Crystal, Space group, System, Method, Lattice constant a [Å], b [Å], c-axis length [Å], Average nearest-neighbor distance at the 3-coordinate dopant site [Å], Relative change in volume per atom [%]
BaSrGe3, "C2/c, no. 15", "aluminum-for-germanium substitution (AlGe) (site 2 of 3), 1 in 18", r²SCAN, 4.971, 26.96, 4.226, 2.498, -1.167